r²SCAN gives a (001) slab of YSc2Zn [Immm] (YZn termination above Sc) an E_vac − EF of 3.43 eV.

r2SCAN+rVV10 gives a (010) slab of Cs2PdBi2 [Cmcm] (Cs termination above Cs and 2 Bi) an outward relaxation of surface Cs atoms relative to the slab center of 0.05 Å.

r²SCAN predicts that a (001) slab of magnesium dimolybdate (MgMo2O7) [P2_1/c] (O termination above O and MgO2) has a surface energy σ of 0.21 J m-2.

r2SCAN with HSE06 band edges gives an Al-for-Si substitution (Al(Si)) in Rb2Li2SiO4 [P-1] (in the growth that favours it most) a defect formation energy ΔHD,q (q = +1, EF = EV) of 0.99 eV, a defect formation energy ΔHD,q (q = 0, EF = EV) of 1.15 eV and a defect formation energy ΔHD,q (q = -1, EF = EV) of 2.67 eV.

r²SCAN predicts that a (110) slab of Ba2PdO3 [Immm] (a half-occupied layer of O termination above Ba2PdO2, from the bulk band edges) has a valence band maximum below the vacuum level of 3.59 eV.

HSE06 gives a Zn vacancy (V(Zn)) in Hg2CdZnS4 [I-42m] an ε(4+/2+) − Ev of 0.41 eV, an Ec − ε(4+/2+) of 0.95 eV, an ε(2+/0) − Ev of 0.67 eV, an Ec − ε(2+/0) of 0.69 eV, an ε(0/2-) − Ev of 0.90 eV and an Ec − ε(0/2-) of 0.47 eV.

r2SCAN with HSE06 band edges predicts that As vacancy in AgSnO(AsO4) [C2/c] (remark: further charges may be stable) has a zero-phonon line for electron capture in charge state 0 of 1.28 eV, a lattice relaxation energy for electron capture by the 0 charge state of 0.51 eV, an average phonon energy ⟨ħω⟩ for electron trapping at a defect of charge 0 of 47 meV, a classical barrier for nonradiative electron capture in the 0 charge state of 0.29 eV, an emission peak energy for radiative electron capture in charge state 0 of 0.77 eV and a 300 K emission peak width (FWHM) for capture of a CBM electron by the 0 charge state of 0.43 eV.

r2SCAN+rVV10 with HSE06 band edges gives Zn on Cd's site in CdZnSe2 [Pmn21] (in the growth that favours it most) a defect formation energy ΔHD,q (q = 0, EF = EV) of 0.00 eV.

r2SCAN+rVV10 with HSE06 band edges gives an In-for-Zn substitution (In(Zn)) in zinc dibromide (ZnBr2) [I4_1/acd] (in the growth that favours it most) a defect formation energy ΔHD,q (q = +1, EF = EV) of -1.67 eV, a defect formation energy ΔHD,q (q = 0, EF = EV) of 1.14 eV and a defect formation energy ΔHD,q (q = -1, EF = EV) of 4.30 eV.

r2SCAN with HSE06 band edges predicts that S on N's site in Sr5Mo2N7 [P-1] (site 2i at 0.47 0.35 0.42, in the growth that favours it most) (remark: further charges may be stable) has a defect formation energy ΔHD,q (q = +1, EF = EV) of 0.94 eV and a defect formation energy ΔHD,q (q = 0, EF = EV) of 2.21 eV.

r2SCAN+rVV10 with HSE06 band edges gives Y vacancy in YAuS2 [R-3m] (in the growth that favours it most) (remark: further charges may be stable) a defect formation energy ΔHD,q (q = +3, EF = EV) of 2.98 eV, a defect formation energy ΔHD,q (q = +2, EF = EV) of 3.10 eV, a defect formation energy ΔHD,q (q = +1, EF = EV) of 2.45 eV, a defect formation energy ΔHD,q (q = 0, EF = EV) of 3.36 eV, a defect formation energy ΔHD,q (q = -1, EF = EV) of 4.29 eV and a defect formation energy ΔHD,q (q = -2, EF = EV) of 5.08 eV.

r²SCAN predicts that a (11-1) slab of monoclinic praseodymium aluminium borate (2 O termination above O, Al, O and B3O2) has an outward relaxation of surface O atoms relative to the slab center of -0.09 Å.